Calculated properties

| Crystal | Case | Theory | Remark | Result |
|---|---|---|---|---|
| splitting of CH3CH* into CH3* + CH* on the mixed aluminum/nickel-terminated NiAl(110) surface | - | RPBE//rev-vdW-DF2 | - | activation energy from the adsorbed reactant 1.12 eV |
| reaction SiH3Cl* → SiH3* + Cl* on Si-terminated C54-TiSi2(111) precovered with 10.3 Cl per nm² | 1.36 nm² cell | rev-vdW-DF2 | this method missed its lab check on clean surfaces' barriers; the surface itself rearranges; the layer rearranges into a lower form than its reference; the layer has a lower arrangement that the search missed; the barrier may be too high, as the path starts above the reactants' lowest state; counts from the reactant's rearranged layer; the top may be too high, as its layer is in a higher form than the reactant's; may include a further rebuilding of the surface | activation energy from the adsorbed reactant 2.37 eV; reverse activation energy relative to the separately adsorbed products 1.62 eV |
| the reaction SiHI2* → SiI2* + H* on Si-terminated PtSi(011) (axes b < a < c) | - | r2SCAN+rVV10//rev-vdW-DF2 | the same calculation in rev-vdW-DF2 missed its lab check | activation energy from the adsorbed reactant 0.60 eV |
| SiC* → C* + Si* on Ir(211) | - | optB88-vdW//rev-vdW-DF2 | the same calculation in rev-vdW-DF2 missed its lab check | activation energy from the adsorbed reactant 0.31 eV |
| bond scission of adsorbed CH3CO that gives CH3C* and O* on molybdenum (321) | - | r2SCAN+rVV10//rev-vdW-DF2 | the same calculation in rev-vdW-DF2 missed its lab check | activation energy from the adsorbed reactant 0.29 eV |
| surface reaction NO(ads) → N(ads) + O(ads) on Ru(10-11) | - | rev-vdW-DF2 | this method missed its lab check | activation energy from the adsorbed reactant 0.14 eV |
| Rh(cyclo[CCHCHCHCH])* dissociation on Al/Rh-terminated RhAl(110) (yielding Rh* + cyclo[CCHCHCHCH]*) | - | optB88-vdW//rev-vdW-DF2 | the same calculation in rev-vdW-DF2 missed its lab check; the saddle has no imaginary mode on a rigid slab | activation energy from the adsorbed reactant 0.59 eV |
| the reaction NH* → H* + N* on Co/Si-terminated CoSi2(110) | - | rev-vdW-DF2 | this method missed its lab check | activation energy from the adsorbed reactant 1.66 eV |
| elementary step RhCl(PF3)2* → RhCl(PF3)* + PF3* over Rh(111) in the presence of 6.4 preadsorbed CH3 species per nm² | 1.57 nm² cell | optB88-vdW//rev-vdW-DF2 | the same calculation in rev-vdW-DF2 missed its lab check on clean surfaces' barriers; the barrier may be too high, as the path starts above the reactants' lowest state | activation energy from the adsorbed reactant 0.90 eV; TS energy vs. gas-phase reactant -2.23 eV; transition-state energy relative to that on the clean surface, both referenced to the gas phase 1.04 eV |
| the reaction Al(C2H5)3* → Al(C2H5)2* + C2H5* on Al-terminated RuAl(100) | - | rev-vdW-DF2 | this method missed its lab check | activation energy from the adsorbed reactant 0.79 eV; TS energy vs. gas-phase reactant -0.90 eV |
| CH3Cl(ads) → CH3(ads) + Cl(ads) on hexagonal MoSi2(10-11) (Si termination) | - | r2SCAN+rVV10//rev-vdW-DF2 | the same calculation in rev-vdW-DF2 missed its lab check | activation energy from the adsorbed reactant 1.04 eV; TS energy vs. gas-phase reactant 0.67 eV |
| the reaction SiHCl* → SiH* + Cl* on Ru/Si-terminated CsCl-type RuSi(110) | - | rev-vdW-DF2 | this method missed its lab check; the saddle has no imaginary mode on a rigid slab | activation energy from the adsorbed reactant 0.55 eV |